Computed values

RuAgCuO4 (space group Imma) | PBEsol+DMFT | maximum long-time d-shell magnetic moment in the paramagnetic phase: 2.304 μB | max. d-shell μ$_{inst}$: 2.629 μB
In$_{4}$GaP$_{2}$As$_{3}$(100) surface (space group C2, No. 5), 14.0 Å film | DFT (r2SCAN) | CBM depth below vacuum: 3.57 eV
Zn4STe3 (space group I-42m), (100) surface, 5.9 Å film | hybrid DFT (HSE06) | surface energy per unit area: 0.26 J m⁻²
modified spinel Zn$_{2}$SiO$_{4}$, Pb$_\text{Zn}$ (site 3 of 3), 1 in 8 | r²SCAN+rVV10 | substitution energy: 2.87 eV
2H-ScCuO$_{2}$ (space group P6$_{3}$/mmc, No. 194) | GW (G0W0 from HSE06) | calculated widest band gap in the vicinity of the Fermi level: 3.941 eV | calculated gap between the highest occupied and lowest unoccupied levels: 3.941 eV [lab value: ScCuO2 (phase not stated): optical gap = 3.3 eV]
SrMg$_{2}$Pt(11$\bar{2}$0) surface (space group R3m, No. 160), 11.5 Å film | optB88-vdW | work function: 3.29 eV
PdNiGeSi(100) surface (space group Pmn2$_{1}$, No. 31), 5.0 Å film | DFT-PBEsol | surface energy per unit area: 1.48 J m⁻²
Ca$_{4}$In$_{2}$O(001) surface (space group I4$_{1}$/amd, No. 141), 6.8 Å film | HISS (remark: doubtful: it includes the strain energy of another functional's geometry) | surface energy per unit area: 0.74 J m⁻²